A nearest-neighbor Sr_La–V_O pair in hexagonal La2O3 (P-3m1) (charge 0, spin 1/2, on the O site with 6 La at a mean 2.73 Å, about Cs symmetry, nucleus: La with 7 O at 2.36 to 2.72 Å, 6.18 Å from the atom with the most spin) was studied in HSE06 (remark: the isotropic part lacks core polarization), where its eigenvalue of the ¹³⁹La hyperfine interaction tensor with the smallest absolute value equals 11.3 MHz, its lanthanum-139 principal hyperfine constant A2 (second largest in magnitude) equals 11.3 MHz and its principal ¹³⁹La hyperfine coupling of largest magnitude equals 11.9 MHz.